| Crystal | Space group | Case | Method | Remark | Result |
|---|---|---|---|---|---|
| a shorted capacitor of wurtzite Al0.75Y0.25N (0001) between Co(0001) electrodes | - | 8 cation planes thick, ordered alloy with zigzag chains of the rarer cation, hcp Co strained to fit the film, abrupt single-domain model | PBEsol with a finer k-mesh on r2SCAN+rVV10 geometries | the same calculation in r2SCAN+rVV10 missed its lab check; includes any change in the interface's bonding | change in electron barrier height on polarisation reversal (pointing away from the electrode minus towards it) -0.26 eV |
| tetragonal α-cristobalite SiO2(101) with single silanols (4.9 per square nanometre) and 4.9 added HCl per square nanometre | - | one impact of a neutral 25 eV Ar atom, along the surface normal, aiming point 0.1 Å from the uppermost Si atom, trajectory missing Cl 2.3 Å above the top by 1.42 Å and H 0.8 Å above the top by 0.07 Å, 0 K slab | r2SCAN molecular dynamics | the total energy wasn't well conserved; one trajectory, not a mean | max. recoil energy (target Si atoms) 2.48 eV; max. recoil energy (target O atoms) 1.22 eV; max. recoil energy (target H atoms) 0.63 eV; max. recoil energy (target Cl atoms) 7.83 eV |
| 5-coordinated surface site of GaF3 (01-12) | - | reaction Ga(OH)* + 2 F* → Ga vacancy + GaF2(OH)(g) at a top Ga atom (originally bonded to 5 F), 2.01 nm² surface cell | r2SCAN+rVV10 | not checked against measurements | desorption energy of the etching product 5.21 eV |
| the gas-phase ligand exchange PtH2(CH3)Cp + AlH3 → PtH3Cp + AlH2(CH3) | - | - | transition-state theory with Eckart tunneling on PW6B95-D3(BJ)//ωB97X-D3(BJ) | not checked against measurements; one step's saddle wasn't found in DFT | log10 of the high-pressure-limit rate constant (cm³ molecule⁻¹ s⁻¹) at 100 °C -17.3; log10 of the high-pressure-limit rate constant (cm³ molecule⁻¹ s⁻¹) at 200 °C -16.5; log10 of the high-pressure-limit rate constant (cm³ molecule⁻¹ s⁻¹) at 300 °C -16.0; log10 of the high-pressure-limit rate constant (cm³ molecule⁻¹ s⁻¹) at 400 °C -15.5 |
| F-43m InAs containing 5.6×10²⁰ cm⁻³ of Ca_In defects (3.12% of In sites) | - | neutral dopant repeated periodically, cell clamped at the dopant-free r2SCAN+rVV10 lattice, SO coupling ignored | r2SCAN | the same calculation in HSE06 missed its lab check | increase in the optical absorption threshold energy 0.476 eV; optical (conductivity) effective mass of holes 0.550 m0; unscreened Drude plasma energy 1.18 eV |
| HfZrO4 (HZO) | Pc, no. 7 | F incorporated on the O sublattice paired with Ga incorporated on the Hf sublattice (FO–GaHf), polar orthorhombic phase, Hf and Zr in alternate (001) planes, charge +1, spin 1/2, on the O site with 2 Hf and 1 Zr at a mean 2.11 Å, about C1 symmetry, nucleus: Zr with 7 O at 2.02 to 2.37 Å, 2.37 Å from the atom with the most spin | HSE06 | a lower, rearranged state exists; the isotropic part is numerically unsure by about 3 MHz; the isotropic part lacks core polarization | zirconium-91 principal hyperfine coupling (smallest in magnitude) 7.77 MHz; intermediate-magnitude principal value of the ⁹¹Zr hyperfine tensor 8.35 MHz; largest-magnitude principal value of the ⁹¹Zr hyperfine tensor 9.06 MHz |
| isolated Mg adatom on a 1T-ZrS2 monolayer | - | - | r2SCAN+rVV10 | this method missed its lab check on metal adatoms; may depend on the cell and k-mesh | adsorption energy relative to the free atom (negative = bound) -2.043 eV |
| gaseous TeH(SMe) | - | name: hydrido(methanethiolato)tellurium | G0W0@ωB97X-D3(BJ)//ωB97X-D3(BJ) | - | negative of the energy of occupied level 1 relative to vacuum, counted from the highest, degenerate levels grouped 8.5 eV |
| amorphous InGaZnO_x (In/Ga/Zn molar ratio 2/1/3) | - | O atom (neighbours Zn at 2.04 Å (which has 5 O), In at 2.07 Å (4 O), In at 2.12 Å (5 O), Zn at 2.14 Å (5 O); 2.73 Å from the defect) at an O vacancy (charge 0; the missing O was bonded to 2 In and 1 Zn; nearest metals In at 1.7 Å, In at 2.2 Å, Zn at 2.4 Å, In at 3.0 Å and In at 3.1 Å), broadened by 1 eV, energy scale aligned to the experimental peak of ZnO | LAK with a full core hole on r2SCAN geometries | such values missed their lab check; a learned potential made the glass | rising-edge energy at 0.25 Mb in the O K-edge absorption spectrum 531.04 eV; spectral centroid Ec of the oxygen K-edge absorption in the range 528 to 548 eV 538.40 eV; position of the 1st of 4 absorption peaks at the O K edge 533.3 eV; position of the 2nd of 4 oxygen K-edge absorption peaks 535.6 eV; photon energy at the 3rd of 4 O K-edge absorption maxima 538.1 eV; energy of the 4th of 4 peaks in the oxygen K-edge X-ray absorption spectrum 542.5 eV |
| the second intermediate in the aqueous cleavage of the Si-O bond of Si(OH)2F-OSiH3 (a cluster model of SiO2) by H3PO4 | - | 6 further explicit waters, etchant at 1 mol/L, associative path; at this point: adduct | ωB97M-V/SMD//B3LYP-D4 | - | Wiberg bond index of the Si–O bond to the leaving group 0.34; IAO atomic charge at the Si centre 1.93 e; IAO charge on the leaving O -0.85 e |
| amorphous InGaZnO_x (In/Ga/Zn molar ratio 2/3/1) | - | 12 Zn atoms, no defects, quench #3 | r2SCAN | not checked against measurements; a learned potential made the glass | average initial-state Zn 1s binding energy shift of the 6 atoms coordinated by 4 O, relative to the average over all Zn atoms -0.06 eV; average initial-state Zn 1s binding energy shift of the 5 atoms coordinated by 5 O, relative to the average over all Zn atoms -0.03 eV |
| Cl/Rh(111) with 4.0 Cl atoms nm⁻² adsorbed on the originally clean surface | - | removal of one surface atom as Rh(g), 0.75 nm² surface cell | r2SCAN+rVV10 | not checked against measurements; an upper bound; r2SCAN+rVV10's magnetism here may be an artefact | lowest removal energy found among the sites, with any ligands supplied by the surface 6.96 eV |
| CdF2 (111) surface | - | reaction CdI* + F* + SiI4(g) → CdI2* + SiFI3(g) at a top Cd atom (originally bonded to 7 F), 1.50 nm² surface cell | HSE06-D3(BJ)//r2SCAN+rVV10 | not checked against measurements; a state may be metastable | energy change on ligand uptake -1.72 eV |
| reaction Hf(MeCp)* → Hf(cyclo[C(CH2)CHCHCHCH])* + H* on Si-terminated HfSi(210) (axes b < c < a) | - | - | harmonic transition-state theory on rev-vdW-DF2 | this method missed its lab check on barriers; the barrier may be too low, as DFT didn't follow the whole path | 200 °C forward rate constant, log10(k/s⁻¹) 6.0; 300 °C forward rate constant, log10(k/s⁻¹) 7.1; 400 °C forward rate constant, log10(k/s⁻¹) 7.8; lg(k_rev/s⁻¹) at 300 °C, site-normalised, unit coverages 7.4 |
| the product complex of the gas-phase ligand exchange GaF3 + BBr3 → GaBrF2 + BBr2F | - | singlet | ωB97X-D3(BJ) | - | Ga-F bond length (bond that breaks during the reaction) 2.27 Å; gallium-fluorine bond order from Mayer analysis for the bond that the reaction breaks 0.14; B-Br bond length (bond that breaks during the reaction) 3.58 Å; boron-bromine bond order from Mayer analysis for the bond that the reaction breaks 0.04; Ga–Br distance (bond formed in the reaction) 2.25 Å; Mayer bond order of the new Ga–Br bond made by the reaction 1.11 |
| gaseous FeI3 | - | name: iron triiodide | G0W0@ωB97X-D3(BJ)//ωB97X-D3(BJ) | not checked against measurements | negative of the energy of occupied level 1 relative to vacuum, counted from the highest, degenerate levels grouped 9.3 eV; negative of the energy of occupied level 2 relative to vacuum, counted from the highest, degenerate levels grouped 9.7 eV; negative of the energy of occupied level 3 relative to vacuum, counted from the highest, degenerate levels grouped 9.9 eV; negative of the energy of occupied level 4 relative to vacuum, counted from the highest, degenerate levels grouped 10.1 eV; negative of the energy of occupied level 5 relative to vacuum, counted from the highest, degenerate levels grouped 10.1 eV; negative of the energy of occupied level 6 relative to vacuum, counted from the highest, degenerate levels grouped 10.2 eV |